Computed values

aqueous conversion of [Hf(HO2)2(OH)2(H2O)2] (distorted pentagonal bipyramidal, singlet, ligand bound by 2 O and 1 OH, protonated at O and coordinated O) to [Hf(HO2)2(OH)2(H2O)] (pentagonal bipyramidal, singlet, ligand bound by 2 O and 2 OH, protonated at coordinated O ×2), balanced by liquid water; ligand, in any protonation state: peroxide by LC-ωPBE-D3(BJ)/SMD//B3LYP-D4 with no outer waters (remark: not checked against measurements) → standard Gibbs energy change at 25 °C -7.3 kJ/mol
aqueous conversion of [Ru(C3H2O4)2(H2O)2]⁻ (octahedral, doublet, ligand bound by 4 carboxyl O) to [Ru(C3H2O4)(C3H3O4)(OH)(H2O)2]⁻ (octahedral, doublet, ligand bound by 3 carboxyl O, protonated at carboxyl O), balanced by liquid water; ligand, in any protonation state: malonate by r2SCAN-D4/SMD//B3LYP-D4 with no outer waters (remark: not checked against measurements) → standard Gibbs energy change at 25 °C 20.3 kJ/mol
the aqueous conversion of [Co(H2O)6]²⁺ (octahedral, quartet) to [Co(H2O)5]²⁺ (trigonal bipyramidal, quartet), balanced by liquid water by r2SCAN-D4/SMD//B3LYP-D4 with no outer waters (remark: not checked against measurements) → standard Gibbs energy change at 25 °C 29.8 kJ/mol
aqueous conversion of [Al(C6H4O2)(H2O)4]⁺ (octahedral, singlet, ligand bound by 2 phenolic O) to [Al(C6H5O2)(OH)(H2O)4]⁺ (octahedral, singlet, ligand bound by 1 phenolic O, protonated at phenolic O), balanced by liquid water; ligand, in any protonation state: catecholate by r2SCAN-D4/SMD//B3LYP-D4 with no outer waters (remark: not checked against measurements) → standard Gibbs energy change at 25 °C 32.7 kJ/mol
the aqueous conversion of [Si(C2HO4)(OH)3(H2O)] (trigonal bipyramidal, singlet, ligand bound by 1 carboxyl O, protonated at carboxyl O) to [Si(C2O4)(OH)2(H2O)2] (octahedral, singlet, ligand bound by 2 carboxyl O), balanced by liquid water; ligand, in any protonation state: oxalate by PBE0-D3(BJ)/SMD//B3LYP-D4 with no outer waters (remark: not checked against measurements) → standard Gibbs energy change at 25 °C 17.0 kJ/mol
aqueous conversion of [Cu(HSO4)(H2O)3] (distorted seesaw, singlet, ligand bound by 1 sulfuryl O, protonated at sulfuryl O) to [Cu(HSO4)(H2O)2] (T-shaped, singlet, ligand bound by 1 sulfuryl O, protonated at sulfuryl O), balanced by liquid water; ligand, in any protonation state: sulfate by LC-ωPBE-D3(BJ)/SMD//B3LYP-D4 with no outer waters (remark: not checked against measurements) → standard Gibbs energy change at 25 °C -4.7 kJ/mol
aqueous conversion of [Ga(SO3)(H2O)5]⁺ (octahedral, singlet, ligand bound by 1 O) to [Ga(SO3)(H2O)4]⁺ (octahedral, singlet, ligand bound by 2 O), balanced by liquid water; ligand, in any protonation state: sulfite by LC-ωPBE-D3(BJ)/SMD//B3LYP-D4 with no outer waters (remark: not checked against measurements) → standard Gibbs energy change at 25 °C 4.2 kJ/mol
aqueous conversion of [In(CH4N2O)(H2O)5]³⁺ (octahedral, singlet, ligand bound by 1 carbonyl O) to [In(CH4N2O)(H2O)6]³⁺ (pentagonal bipyramidal, singlet, ligand bound by 1 carbonyl O), balanced by liquid water; ligand, in any protonation state: urea by ωB97M-V/SMD//B3LYP-D4 with no outer waters (remark: not checked against measurements) → standard Gibbs energy change at 25 °C 15.9 kJ/mol